With DFT (PBE), we obtain for ordered GaAs0.6Sb0.4 (R3m, #160) (ε_biax = +1% in the (0001) plane, all other strains zero) a mean distance to the closest neighbouring atom of 2.540 angstrom, a minimum first-shell distance around As of 2.492 angstrom and a longest As–X distance (X = first-shell neighbor) of 2.571 angstrom.